At the DFT-PBEsol level, wurtzite AlN with charge-compensating vacancies on 2.08% of cation sites and 2.08% of N sites (unstressed, Al47N47 simulation cell, collective (uniform) polarization switching through a layered hexagonal intermediate structure) shows a Ps = ΔP/2 along the c axis of 125.5 μC cm⁻².
At the DFT-PBEsol level, Al0.67Sc0.33N (wurtzite), Ga content 16.7% of cation sites (film orientation (0001), biaxial strain -3%, one Al24Sc16Ga8N48 SQS, switching path: uniform, via layered hexagonal) shows a Ps = ΔP/2 along the c axis of 129.9 μC cm⁻².